Within r²SCAN+rVV10, hexagonal MgAl4 [P63/mmc] is found to have a net magnetization of 0.0 μ_B/atom.

monoclinic Hf5N4Se4 [P2/m] was studied in r²SCAN+rVV10, where its net magnetization equals 0.0 μ_B/atom.

tetragonal SrIn5Sn2 [I4/mmm] was studied in GGA-PBEsol, where its net magnetization equals 0.0 μ_B/atom.

Within r²SCAN+rVV10, ZrOSCl6 [P-1] is found to have a net magnetization of 0.0 μ_B/atom.